First-principles data

Nb2SnC MAX phase / DFT (r2SCAN) / E_form -0.5 eV per atom
AgCuIn2S4 (I-4) / DFT (r2SCAN) / E_form -0.6 eV per atom
YScN2 (R-3m) / DFT (r2SCAN) / E_form -2.0 eV per atom
Ir0.75Pd0.25Si (Pnma), random mixed crystal / DFT (r2SCAN) / E_form -0.7 eV per atom